Calculations on a surface Hf atom (bonded to 6 O, and to O of the adsorbate; 3.3 Å below the adsorbate-free surface's top heavy atom) beside intact adsorbed benzaldehyde on non-crystalline HfO2 carrying 6.7 OH per nm² of surface (surface coverage 0.84 nm⁻²) with HSE06 ΔSCF on r2SCAN+rVV10 geometries (remark: its lab check passed, but had no case like this; one small patch, and a learned potential made the glass; less sure for a transition metal in a compound) yield a Hf 4f7/2 chemical shift referenced to the substrate's own Hf 4f7/2 line of 0.29 eV.

Calculations on a Hf atom (bonded to 4 F, and to 2 O of the surface) of intact adsorbed HfF4 on α-cristobalite SiO2(101) with 4.9 single silanols per nm² (coverage 0.61 per nm²) with PBEsol ΔSCF on r2SCAN+rVV10 geometries (remark: not checked against measurements; less sure for a transition metal in a compound) yield a Hf 4f7/2 binding energy shift relative to Hf bonded to 4 F in gas-phase HfF4 of -1.63 eV.